DFT results

In₃Ga₂P₂As₃ [R3m], Si-for-As substitution (Si_As) (site 3 of 3), 16.7% Si doping | r2SCAN (remark: doubtful: two programs disagree under PBEsol) | lattice volume change on a per-atom basis -0.386 %
IrCoAl₂, (110) film, ca. 8 Å thick, outermost aluminum exchanged for titanium | PBEsol | mean nearest-neighbor separation 2.497 Å | out-of-plane distance between the outermost atoms 6.533 Å | distance from a substituent to the closest unsubstituted atom of the slab 2.537 Å